At the derived from AFQMC on cohesion (with the RPA's size correction) level, mazorite (Ba3P2O8) shows a correlation energy contribution to cohesion of 2.04 eV/atom.
According to derived from AFQMC on cohesion (with the RPA's size correction), stannite-type InZn2CuS4 has a correlation energy contribution to cohesion of 1.44 eV/atom.
According to derived from AFQMC on cohesion (with the RPA's size correction), Bi2O5S (P1, No. 1) has a correlation energy contribution to cohesion of 2.48 eV/atom.
At the derived from AFQMC on cohesion (with the RPA's size correction) level, rock-salt CaO (Fm-3m, No. 225) shows a correlation energy contribution to cohesion of 1.81 eV/atom.